DFT results

Compound; Space group; Case; observed; Functional; Work function Φ [eV]
Ni (nickel); -; (110) slab, 4.9 Å film; work function 5.04 eV (fcc, single crystal, (110) face, photoemission); PBEsol; 4.57
tetragonal YZrBi; No. 129; (100) slab, 8.6 Å film; -; N12; 3.34
hexagonal Zr4ZnInC2; No. 187; (11-20) slab, 6.6 Å film; -; r2SCAN+D3(BJ); 3.06
TiNbSi4; C2/m; (001) surface, 14.3 Å film; -; HSE06; 4.39
AgCu5; Amm2; (010) surface, 6.6 Å film; -; r2SCAN; 4.30
MgTaRu2; Fm-3m; (110) surface, 8.8 Å film; -; LDA; 4.71
V-phase Sc2AlSi2; -; (100) slab, 16.4 Å film; -; BLYP; 2.82
orthorhombic NbCo6Al5; No. 65; (010) slab, 6.1 Å film; -; PBEsol; 4.96